Simulation summary

HfTiGa4 (Pmmm) by PET-OMat-S (machine-learned potential) → min. optical phonon freq. at Γ (imag. as negative) 61.95 cm^-1